DFT results

According to r2SCAN, ThB12 [#225] (remark: metallic, and in good metals electrons carry most of the heat) has a bulk-to-shear modulus ratio of 1.07, a longitudinal wave velocity of 9.82 km s⁻¹, a vt of 6.34 km s⁻¹, an average sound velocity of 6.95 km s⁻¹, a Debye temperature (ΘD) of 1017 K and a minimum lattice contribution to the thermal conductivity of 3.0 W/m·K.